DFT results

ωB97M-V/C-PCM//B3LYP-D4 run on aqueous cleavage of the Zn-O bond of Zn(OH)(H2O)2-OGa(OH)2(H2O) (a cluster model of an oxide of In, Ga, Zn or Sn, such as IGZO or ITO) by F⁻, 3 additional explicit waters, etchant concentration 1 mol/L, via initial coordination of the entering group to the metal (remark: this method missed its lab check; the change with temperature is unreliable; the metal has fewer neighbors than in many solids, so may react far more easily than its film; the metal may hold too few waters; ωB97M-V's barriers on metals are below measured ones; forms with a further bridge, which can be much lower, were left out) finished: log10 k (Eyring, per bond, k in s⁻¹, 80 °C, 1 M etchant) = 8.7